DFT results

Within PET-OMat-S (machine-learned potential), tetragonal Sc₅AuAg₄ intermetallic (space group P4/mmm, #123) is found to have a lowest zone-centre optic mode frequency (negative when imaginary) of 42.19 cm-1.
monoclinic C₆H₈N₂O₂Te (space group P2₁/c, #14) was studied in rVV10, where its lowest zone-centre optic mode frequency (negative when imaginary) equals 24.08 cm-1.
Within DFT (r2SCAN), orthorhombic tantalum niobium vanadium nitride (TaNb₂VN₄) (space group Pmm2, #25) (under biaxial strain of +2% in the (001) plane) is found to have a lowest zone-centre optic mode frequency (negative when imaginary) of 170.5 cm-1.
Within DFT (LDA), AlB2-type B₂Hf is found to have a lowest zone-centre optic mode frequency (negative when imaginary) of 457.2 cm-1.
Within SevenNet-l3i5 (machine-learned potential), IrNi6Cu5 (space group Immm) is found to have a lowest zone-centre optic mode frequency (negative when imaginary) of 85.46 cm-1.
Within EAM (force field), Co3Pd4Ni (space group Pmm2) is found to have a lowest zone-centre optic mode frequency (negative when imaginary) of 44.05 cm-1.
tetragonal Ta₃Ti₄ intermetallic (space group I4/mmm, #139) was studied in MACE-MPA-0 (machine-learned potential) (remark: doubtful: it relaxed to a cell whose proportions differ from the given one's by over 8%), where its lowest zone-centre optic mode frequency (negative when imaginary) equals 40.21 cm-1.
hexagonal indium copper aluminum oxide (InCuAl₂O₄) (space group P6̄m2, #187) was studied in MACE-MPA-0 (machine-learned potential), where its lowest zone-centre optic mode frequency (negative when imaginary) equals 61.41 cm-1.
CrCo2Sn (space group Fm-3m) was studied in DFT (PBEsol), where its lowest zone-centre optic mode frequency (negative when imaginary) equals 207.5 cm-1.
Cs5KP2 (space group P-6m2) was studied in SevenNet-0 (machine-learned potential), where its lowest zone-centre optic mode frequency (negative when imaginary) equals 29.86 cm-1.
Within PET-OMat-S (machine-learned potential), orthorhombic Ge₂PbSeTe₂ (space group Immm, #71) is found to have a lowest zone-centre optic mode frequency (negative when imaginary) of -92.41 cm-1.
Ir7In (space group Fm-3m) was studied in SevenNet-0 (machine-learned potential), where its lowest zone-centre optic mode frequency (negative when imaginary) equals 61.44 cm-1.
Within PET-MAD-S 1.6 (machine-learned potential), tetragonal calcium lanthanum indium silicide (Ca₂LaInSi) (space group I4mm, #107) is found to have a lowest zone-centre optic mode frequency (negative when imaginary) of 75.90 cm-1.
Experiment gives CMgO3 (R-3c) a refractive index of 1.65 (magnesite, orientation-averaged, visible, relative to air) and a size of the birefringence of 0.202 (magnesite, single crystal, at 589 nm). calcite-type CMgO₃ was studied in DFT (PBEsol), where its lowest zone-centre optic mode frequency (negative when imaginary) equals 213.2 cm-1, its orientationally averaged electronic relative permittivity ε_r,∞ equals 2.792, its orientationally averaged refractive index in the long-wavelength limit equals 1.671 and its birefringence (n_e − n_o) equals -0.193.
hexagonal rubidium iridium sulfide (RbIrS₂) (space group P6₃/mmc, #194) was studied in DFT (PBEsol), where its lowest zone-centre optic mode frequency (negative when imaginary) equals 40.65 cm-1.
Within PET-OMat-S (machine-learned potential), orthorhombic SrPdIrAl₅ intermetallic (space group Imm2, #44) is found to have a lowest zone-centre optic mode frequency (negative when imaginary) of 68.93 cm-1.
Within PET-OMat-S (machine-learned potential), tetragonal HgPb₄S₃Se₂ (space group I4mm, #107) is found to have a lowest zone-centre optic mode frequency (negative when imaginary) of 12.39 cm-1.
monoclinic CaO₅SrTe (space group Cm, #8) was studied in SevenNet-l3i5 (machine-learned potential), where its lowest zone-centre optic mode frequency (negative when imaginary) equals 105.7 cm-1.
TiVPd10 (space group C2/m) was studied in PET-OMat-S (machine-learned potential), where its lowest zone-centre optic mode frequency (negative when imaginary) equals 62.58 cm-1.
orthorhombic Co₅Ni₃Cu₂ intermetallic (space group Amm2, #38) was studied in SevenNet-l3i5 (machine-learned potential), where its lowest zone-centre optic mode frequency (negative when imaginary) equals 68.27 cm-1.
Within DFT (PBEsol), rhombohedral TiW₆Al intermetallic (space group R3̄m, #166) is found to have a lowest zone-centre optic mode frequency (negative when imaginary) of 98.55 cm-1.
Within GFN1-xTB (tight binding), Co2Ni3Si10 (space group Immm) is found to have a lowest zone-centre optic mode frequency (negative when imaginary) of -80.33 cm-1.
Within MACE-MPA-0 (machine-learned potential), orthorhombic indium ruthenium phosphide (InRu₂P) (space group Cmcm, #63) (remark: doubtful: it relaxed to a cell whose proportions differ from the given one's by over 8%) is found to have a lowest zone-centre optic mode frequency (negative when imaginary) of 80.72 cm-1.
Within PET-OMat-S (machine-learned potential), monoclinic titanium niobium molybdenum carbide (Ti₂NbMoC₃) (space group Cm, #8) is found to have a lowest zone-centre optic mode frequency (negative when imaginary) of 191.5 cm-1.
Within DFT (LDA), Ag6Pd (space group R-3) is found to have a lowest zone-centre optic mode frequency (negative when imaginary) of 103.6 cm-1.
Li3GaH6 (space group C2/m) was studied in PET-OMat-S (machine-learned potential), where its lowest zone-centre optic mode frequency (negative when imaginary) equals 173.0 cm-1.
monoclinic lanthanum ruthenium tin silicide (LaRuSnSi) (space group P2₁/m, #11) was studied in MACE-MPA-0 (machine-learned potential), where its lowest zone-centre optic mode frequency (negative when imaginary) equals 38.22 cm-1.
orthorhombic Ti₂In intermetallic (space group Cmcm, #63) was studied in DFT (r2SCAN), where its lowest zone-centre optic mode frequency (negative when imaginary) equals 29.12 cm-1.
hexagonal Ba₂Cl₂PTl (space group P6̄m2, #187) (uniaxial [11̄00] strain of -2.25%) was studied in DFT (r2SCAN), where its lowest zone-centre optic mode frequency (negative when imaginary) equals 26.38 cm-1.
Within MACE-MPA-0 (machine-learned potential), tetragonal AgAsHfSi (space group P4/nmm, #129) is found to have a lowest zone-centre optic mode frequency (negative when imaginary) of -43.17 cm-1.
tetragonal Mn₆CoNi₃ intermetallic (space group P4mm, #99) was studied in MEAM (force field), where its lowest zone-centre optic mode frequency (negative when imaginary) equals 51.72 cm-1.
Within SevenNet-l3i5 (machine-learned potential), rhombohedral O₆Pb₃Se (space group R3̄, #148) is found to have a lowest zone-centre optic mode frequency (negative when imaginary) of 66.37 cm-1.